Simulation summary

formula, space group, case, theory, remark, result
zinc-blende BN, -, "C interstitial, charge +1, 1 unpaired electron, no free-carrier scattering, 1e20 defects/cm³", HSE06 (partly with r2SCAN force constants) + T-matrix and Boltzmann transport, "the same calculation in r2SCAN missed its lab check on dopants that give free carriers; the defect's scattering is probably a little low; leaves out scattering by the defect's spin or reorientation; from a small supercell, whose images affect the defect strongly", relative decrease in lattice thermal conductivity κ_L at 300 K 55 %; additional thermal resistivity at 300 K 1.3 m K/kW
zinc-blende AlAs, No. 216, "Mg replacing Al, charge -1, no free-carrier scattering, 1e20 defects/cm³", HSE06 (partly with r2SCAN force constants) + T-matrix and Boltzmann transport, the same calculation in r2SCAN missed its lab check on dopants that give free carriers; the defect's scattering is probably a little low, relative decrease in lattice thermal conductivity κ_L at 300 K 45 %; additional thermal resistivity at 300 K 8.3 m K/kW
4H-SiC, No. 186, "Pt replacing Si, 4H polytype, hexagonal (h) Si site, charge +2, no free-carrier scattering, 1e20 defects/cm³, averaged over directions", r2SCAN + T-matrix and Boltzmann transport, this method missed its lab check on dopants that give free carriers; the defect's scattering is probably a little low, relative decrease in lattice thermal conductivity κ_L at 300 K 68 %; additional thermal resistivity at 300 K 5.0 m K/kW
beta-Ga2O3, -, "Ta replacing Ga, octahedral Ga site, charge +2, no free-carrier scattering, 1e20 defects/cm³, averaged over directions", PBEsol (partly with r2SCAN force constants) + T-matrix and Boltzmann transport, "the same calculation in r2SCAN missed its lab check on dopants that give free carriers; the defect's scattering is probably a little low; probably a little high, from the phonon mesh", relative decrease in lattice thermal conductivity κ_L at 300 K 27 %; additional thermal resistivity at 300 K 21 m K/kW
cubic GaAs, -, "N interstitial, charge -1, no free-carrier scattering, 1e20 defects/cm³", r2SCAN + T-matrix and Boltzmann transport, "this method missed its lab check on dopants that give free carriers; the defect's scattering is probably a little low; rough, as an atom is too loosely held to be harmonic", relative decrease in lattice thermal conductivity κ_L at 300 K 58 %; additional thermal resistivity at 300 K 32 m K/kW
β-Si3N4, -, "silicon monovacancy (V_Si), charge -4, no free-carrier scattering, 1e20 defects/cm³, averaged over directions", PBEsol (partly with r2SCAN force constants) + T-matrix and Boltzmann transport, the same calculation in r2SCAN missed its lab check on dopants that give free carriers; the defect's scattering is probably a little low; this method makes the pure crystal's conductivity far too high; a defect's relative effect may be much too large; a lower structure may have been missed; this charge state may not be the stable one, relative decrease in lattice thermal conductivity κ_L at 300 K 60 %
ZnInGaO4, No. 160, "W replacing Zn, ordered model, charge +4, no free-carrier scattering, 1e20 defects/cm³, averaged over directions", HSE06 (partly with r2SCAN force constants) + T-matrix and Boltzmann transport, "the same calculation in r2SCAN missed its lab check on dopants that give free carriers; the defect's scattering is probably a little low; the real, disordered material conducts heat much less well; probably a little high, from the phonon mesh", relative decrease in lattice thermal conductivity κ_L at 300 K 39 %; additional thermal resistivity at 300 K 25 m K/kW
wurtzite AlN, -, "aluminum monovacancy (V_Al), charge -3, no free-carrier scattering, 1e20 defects/cm³, averaged over directions", PBEsol (partly with r2SCAN force constants) + T-matrix and Boltzmann transport, "the same calculation in r2SCAN missed its lab check on dopants that give free carriers; the defect's scattering is probably a little low; a lower structure may have been missed; this charge state may not be the stable one; rough, as a distortion around the defect is nearly unstable", relative decrease in lattice thermal conductivity κ_L at 300 K 61 %; additional thermal resistivity at 300 K 5.1 m K/kW
cubic diamond (C), -, "Ni interstitial, neutral, 1e20 defects/cm³", PBEsol (partly with r2SCAN force constants) + T-matrix and Boltzmann transport, "the same calculation in r2SCAN missed its lab check; from a small supercell, whose images affect the defect strongly", relative decrease in lattice thermal conductivity κ_L at 300 K 84 %; additional thermal resistivity at 300 K 2.2 m K/kW
α-GaN, -, "Pt replacing Ga, neutral, 3 unpaired electrons, 1e20 defects/cm³, averaged over directions", HSE06 (partly with r2SCAN force constants) + T-matrix and Boltzmann transport, the same calculation in r2SCAN missed its lab check; leaves out scattering by the defect's spin or reorientation, relative decrease in lattice thermal conductivity κ_L at 300 K 60 %; additional thermal resistivity at 300 K 6.2 m K/kW
zinc-blende InAs, F-43m, "F on As's site, neutral, F relaxed off the site, like an interstitial beside a vacancy, 1e20 defects/cm³", PBEsol (partly with r2SCAN force constants) + T-matrix and Boltzmann transport, "the same calculation in r2SCAN missed its lab check; the host's gap nearly or wholly closes in this functional; rough, as an atom is too loosely held to be harmonic", relative decrease in lattice thermal conductivity κ_L at 300 K 64 %; additional thermal resistivity at 300 K 84 m K/kW
Ge-I, -, "substitutional vanadium dopant, charge -1, 2 unpaired electrons, no free-carrier scattering, 1e20 defects/cm³", r2SCAN + T-matrix and Boltzmann transport, this method missed its lab check on dopants that give free carriers; leaves out scattering by the defect's spin or reorientation, relative decrease in lattice thermal conductivity κ_L at 300 K 36 %; additional thermal resistivity at 300 K 9.2 m K/kW
cubic BAs, No. 216, "P replacing B, charge +2, no free-carrier scattering, 1e20 defects/cm³", PBEsol (partly with r2SCAN force constants) + T-matrix and Boltzmann transport, "the same calculation in r2SCAN missed its lab check on dopants that give free carriers; from a small supercell, whose images affect the defect strongly", relative decrease in lattice thermal conductivity κ_L at 300 K 78 %; additional thermal resistivity at 300 K 2.9 m K/kW
corundum (Al2O3), -, "F replacing O, charge -1, F relaxed off the site, like an interstitial beside a vacancy, no free-carrier scattering, 1e20 defects/cm³, averaged over directions", PBEsol (partly with r2SCAN force constants) + T-matrix and Boltzmann transport, the same calculation in r2SCAN missed its lab check on dopants that give free carriers; the defect's scattering is probably a little low, relative decrease in lattice thermal conductivity κ_L at 300 K 33 %; additional thermal resistivity at 300 K 14 m K/kW